[a mean-field microkinetic model on rev-vdW-DF2 (worse than guessing on published processes)] Ni growth on Ni(111) by thermal ALD, half-cycle A: Ni(CH2CHCH2)2, half-cycle B: (CH3)2NNH2, doses: 10 Pa for 2 s then 100 Pa for 10 s, with 5 s purges (remark: this model missed its lab check; the model has no sink for the precursor's carbon, so any that stays limits growth; by-products leave only because the model's crowding weakens their binding; unlimited, CVD-like growth from an endless supply of gas, with solid C favoured): net Ni loading per cycle at T = 300 °C = 1.4 atoms/nm², net Ni loading per cycle at T = 400 °C = 8.1 atoms/nm²